DFT results

Within r²SCAN, B2 YbAu is found to have a volumetric mass density of 13.60 g cm⁻³, an energy above the convex hull of competing phases of 22 meV/atom, a cohesive energy E$_c$ of 3.65 eV atom⁻¹ and a DOS at the Fermi level of 0.98 per eV per atom.

Within r²SCAN, Y$_3$ZrC$_2$H$_4$ in P$\bar{3}$m1, #164 is found to have a volumetric mass density of 4.96 g cm⁻³, an energy above the convex hull of competing phases of 52 meV/atom, a cohesive energy E$_c$ of 4.99 eV atom⁻¹ and a DOS at the Fermi level of 0.23 per eV per atom.